DFT results

## otherwise H-terminated Si(110), band of the wag of SbH2 bonded to Si (mixed with the motion of the slab's own bonds; one mode per cell) at the reacting site after the step SbH3(g) → SbH2* + H* (at two bonded surface atoms (bare Si and bare Si)), cell covering 1.3 square nanometres
PBEsol results
remark: the product may have lower forms
band position (harmonic approximation): 494 cm-1

## α-cristobalite SiO2(101) with 4.9 NH2 per nm², band of the rock of CH3 bonded to N (mixed with the rock of CH3 bonded to C; the lower in wavenumber of 2 such; 5 modes per cell) at the reacting site after the step N-H* + Hf(NEtMe)4 → N-Hf(NEtMe)3* + HNEtMe, 1.6 nm² cell
rev-vdW-DF2 results
remark: such values missed their lab check in r2SCAN+rVV10; one of several forms of this termination; the product may have lower forms
harmonic vibrational frequency (intensity-weighted average): 1074 cm-1